First-principles data

We ran r2SCAN on the neutral point defect V_La in tetragonal AgNiLaSi2 in P4/nmm (30 atoms per supercell, pure elements as reference) and found that its formation energy is 5.09 eV. We ran optB88-vdW on the neutral point defect Zr_In in tetragonal In2Ni3PdZr2 in P-4m2 (32 atoms per supercell, pure elements as reference) (remark: doubtful: it includes the strain energy of another functional's geometry) and found that its formation energy is 0.16 eV. We ran r2SCAN on the neutral point defect Al_Zn in tetragonal AlZnBa4 in P4/mmm (24 atoms per supercell, pure elements as reference) and found that its formation energy is 0.04 eV. When the neutral point defect In_Ti in cubic InPtTi6 in Pm-3 (32 atoms per supercell, pure elements as reference) is calculated with HSE06 (remark: doubtful: it includes the strain energy of another functional's geometry), the formation energy is 0.51 eV. We ran rMS-RPBEl on a neutral Au vacancy in Mg4Au2Ag3 in P-3m1 (36-atom cell, from the pure elements) (remark: doubtful: it includes the strain energy of another functional's geometry) and found that its formation energy is 1.61 eV. When the neutral point defect H_i in cubic Al2Hf6N in Fm-3m (36 atoms per supercell, pure elements as reference) is calculated with HSE06 (remark: doubtful: it includes the strain energy of another functional's geometry), the formation energy is -0.54 eV. When the neutral point defect V_C (next to 3 Si and 1 W) in trigonal WSi2C3 in P3m1 (24 atoms per supercell, pure elements as reference) is calculated with PBEsol, the formation energy is 1.69 eV. We ran PET-OMat-S (machine-learned potential) on the neutral point defect V_Cu in cubic Cu3SbSe4 in P-43m (32 atoms per supercell, pure elements as reference) and found that its formation energy is 0.62 eV. When the neutral point defect V_Fe in cubic AlFe4Hf in F-43m (24 atoms per supercell, pure elements as reference) is calculated with SevenNet-l3i5 (machine-learned potential), the formation energy is 1.44 eV. When the neutral point defect Mg_Pd (next to 8 Mg and 6 Pd) in tetragonal Pd4HfMg3 in P4/mmm (32 atoms per supercell, pure elements as reference) is calculated with r2SCAN+rVV10 (remark: doubtful: it includes the strain energy of another functional's geometry), the formation energy is 1.25 eV. We ran r2SCAN on a neutral Hf vacancy in HfPo in P63/mmc (36-atom cell, Hf-rich) and found that its formation energy is -2.51 eV. We ran HSE06 on a neutral Zr vacancy in Hf3ZrC4 in Pm-3m (32-atom cell, from the pure elements) (remark: doubtful: it includes the strain energy of another functional's geometry) and found that its formation energy is 10.31 eV. When the neutral point defect V_P (site 3 of 3) in trigonal Ga4P3Sb in P3m1 (32 atoms per supercell, pure elements as reference) is calculated with r2SCAN, the formation energy is 3.39 eV. We ran r2SCAN on a neutral Ca vacancy (16-fold site) in Ca3Pd7Ag2 in C2/m (36-atom cell, from the pure elements) and found that its formation energy is 3.10 eV. When a neutral Sc-on-Rh antisite in ScNbRuRh in F-43m (32-atom cell, from the pure elements) is calculated with HSE06 (remark: doubtful: it includes the strain energy of another functional's geometry), the formation energy is 2.04 eV. We ran r2SCAN on the neutral point defect V_N (next to 5 Cr and 1 Ta) in tetragonal Cr5NbTa2N4 in P4mm (48 atoms per supercell, pure elements as reference) (remark: doubtful: it includes the strain energy of another functional's geometry) and found that its formation energy is 2.50 eV.